We ran r²SCAN on the rock-salt TmN(100) surface (TmN termination above TmN, from the bulk band edges) (remark: 4f levels left out) and found that its ionization potential is 3.5 eV.